First-principles data

Neutral F_i in In4GaAl2As7 (space group No. 160) (cell size N_atoms = 42) was studied in DFT (LDA), where its calculated ε(lowest unoccupied) − ε(highest occupied) equals 0.000 eV.